DFT results

PtS2Se6Zr3 [P2/m] by rev-vdW-DF2 -> cell volume per atom 23.5 Å^3/atom
TiSe2 [C2/m] by HSE06 -> average distance from the Se site to its first coordination shell 2.508 Å
Sr3Mg2Ag2As4 [P-3m1] by HSE06 -> cell volume per atom 25.1 Å^3/atom
AuGa3Zr2 [R-3m], ε_biax = +2.4% in the (11-20) plane by r²SCAN -> strain component in the direction normal to (11-20) -1.602 %
VOBr2 [Immm], spins alternating (001) planes by HSE06+D3(BJ) -> largest local spin magnetic moment μ_spin 1.107 μ_B
C5H13Cl3N2Mg [P2_1] by LDA -> electron effective mass 1.10 m_0
Ag2ZrCl6 [R-3] by rev-vdW-DF2 -> formation energy per atom -1.34 eV/atom
MoNb2S8W [Pmm2] by rVV10 -> D(E) averaged from about 0.4 eV below to about 0.4 eV above E_F 0.533 states/eV per atom, G_VRH 29.12 GPa, Young's modulus (Voigt–Reuss–Hill average) 74.24 GPa, isotropic Poisson ratio (VRH) 0.275